Calculations on a v_Si center in HfSiO4 (I41/amd, #141) (net spin 1 μB at charge -1 and 2 μB at charge -2, in a metastable form at charge -1) with HISS (remark: may be a broken-symmetry spin state; one charge is never the lowest (negative U); the spin is unsure) yield a configuration coordinate displacement ΔQ for the -1/-2 transition of 4.01 amu^½ Å and a maximum ionic displacement between the -1 and -2 charge states of 0.20 angstrom.